We ran DFT (r2SCAN) on CuNi3Co3 (P6/mmm) and found that its largest atomic moment is 2.11 μB, its magnetisation is 1.13 T, its size of the spin polarisation at Fermi level is 70 % and its lead of parallel spins over the best other order is 29 meV per magnetic atom.
When IrLuO4 (P21/c) is calculated with DFT (r2SCAN), the largest atomic moment is 0.76 μB, the magnetisation is 0.00 T and the lead of parallel spins over the best other order is -13 meV per magnetic atom.
We ran r2SCAN+rVV10 on K7Ti8Te16 (R-3m) (remark: the magnetic order is undecided) and found that its largest atomic moment is 0.87 μB, its magnetisation is 0.09 T, its size of the spin polarisation at Fermi level is 100 % and its lead of parallel spins over the best other order is 0.0 meV per magnetic atom.
When MoTcBr7 (P-1) is calculated with r2SCAN+rVV10, the largest atomic moment is 2.09 μB, the magnetisation is 0.00 T and the lead of parallel spins over the best other order is -25 meV per magnetic atom.
We ran hybrid DFT (HSE06) on GdO2 (C2/m) and found that its largest atomic moment is 6.87 μB, its magnetisation is 0.00 T and its lead of parallel spins over the best other order is -2 meV per magnetic atom.
When PtNi3O5 (Pm) is calculated with r2SCAN+U, the largest atomic moment is 1.66 μB, the magnetisation is 0.00 T and the lead of parallel spins over the best other order is -100.5 meV per magnetic atom.
We ran DFT (r2SCAN) on CaMoFe (Cmcm) and found that its largest atomic moment is 3.02 μB, its magnetisation is 0.00 T, its size of the spin polarisation at Fermi level is 0.00 % and its lead of parallel spins over the best other order is -9 meV per magnetic atom.
In the lab, VFeO3 (phase not stated) shows a saturation moment per atom of 0.03 μB (4.2 K, at 11 kG, weak net moment, vibrating coil magnetometer). We ran r2SCAN+U on VFeO3 (R32) (remark: the magnetic order is undecided) and found that its largest atomic moment is 3.92 μB, its magnetisation is 0.69 T and its lead of parallel spins over the best other order is -129 meV per magnetic atom.
We ran r2SCAN+rVV10 on Rb4CaCr3Cl12 (R-3) and found that its largest atomic moment is 3.44 μB, its magnetisation is 0.27 T and its lead of parallel spins over the best other order is 31 meV per magnetic atom.
We ran DFT (r2SCAN) on PtIrCoFe (P4/mmm) and found that its largest atomic moment is 3.30 μB, its magnetisation is 0.00 T, its size of the spin polarisation at Fermi level is 0.00 % and its lead of parallel spins over the best other order is -71 meV per magnetic atom.
We ran DFT (r2SCAN) on CrVOI2 (P42/mmc) (remark: the magnetic order is undecided) and found that its largest atomic moment is 2.96 μB, its magnetisation is 0.10 T and its lead of parallel spins over the best other order is -230 meV per magnetic atom.
We ran DFT (r2SCAN) on CrGaMnCoN4 (Pc) and found that its largest atomic moment is 3.47 μB, its magnetisation is 0.39 T, its size of the spin polarisation at Fermi level is 100 % and its lead of parallel spins over the best other order is -198 meV per magnetic atom.
We ran DFT (r2SCAN) on Fe3N3H2 (Cm) and found that its largest atomic moment is 3.24 μB, its magnetisation is 0.00 T, its size of the spin polarisation at Fermi level is 0.00 % and its lead of parallel spins over the best other order is -297 meV per magnetic atom.
We ran DFT (r2SCAN) on FeCrAs2 (Pnnm) (remark: the magnetic order is undecided) and found that its largest atomic moment is 2.82 μB, its magnetisation is 1.01 T, its size of the spin polarisation at Fermi level is 54 % and its lead of parallel spins over the best other order is 4 meV per magnetic atom.
When MnZrGe (Pnma) is calculated with DFT (r2SCAN), the largest atomic moment is 3.46 μB, the magnetisation is 0.00 T, the size of the spin polarisation at Fermi level is 0.00 % and the lead of parallel spins over the best other order is -47 meV per magnetic atom.
Experimentally, MnCo2Ge (Fm-3m) has an ordered moment of 3.61 μB (for Mn, spin moment, neutron scattering) and a saturation magnetisation of 1.259 T (L21). When Heusler MnCo2Ge is calculated with DFT (r2SCAN), the largest atomic moment is 3.17 μB, the magnetisation is 1.27 T, the size of the spin polarisation at Fermi level is 80 % and the lead of parallel spins over the best other order is 150 meV per magnetic atom.
When Sn5In2V3 (P-1) is calculated with DFT (r2SCAN), the largest atomic moment is 2.17 μB, the magnetisation is 0.00 T and the size of the spin polarisation at Fermi level is 0.00 %.
When Mn2MgN2 (C2/m) is calculated with DFT (r2SCAN), the largest atomic moment is 2.94 μB, the magnetisation is 0.00 T and the size of the spin polarisation at Fermi level is 0.00 %.
We ran DFT (r2SCAN) on Ru4Co3Ta (Im-3m) and found that its largest atomic moment is 2.33 μB, its magnetisation is 1.21 T, its size of the spin polarisation at Fermi level is 41 % and its lead of parallel spins over the best other order is 62 meV per magnetic atom.
When Fe3ScO6 (R-3) is calculated with hybrid DFT (HSE06), the largest atomic moment is 3.96 μB, the magnetisation is 0.00 T and the lead of parallel spins over the best other order is -207 meV per magnetic atom.
We ran r2SCAN+rVV10 on VAlSeS3 (P-1) and found that its largest atomic moment is 1.41 μB and its magnetisation is 0.13 T.
We ran DFT (r2SCAN) on IrFe2Li3As3 (Pmmn) and found that its largest atomic moment is 2.79 μB, its magnetisation is 0.00 T, its size of the spin polarisation at Fermi level is 0.00 % and its lead of parallel spins over the best other order is -112 meV per magnetic atom.
We ran DFT (r2SCAN) on Rh2ZnO5 (Pnma) (remark: the magnetic order is undecided) and found that its largest atomic moment is 0.41 μB, its magnetisation is 0.00 T, its size of the spin polarisation at Fermi level is 0.00 % and its lead of parallel spins over the best other order is -3 meV per magnetic atom.
When NiFeHfO5 (Pbam) is calculated with r2SCAN+U, the largest atomic moment is 3.75 μB, the magnetisation is 0.00 T and the lead of parallel spins over the best other order is -64.8 meV per magnetic atom.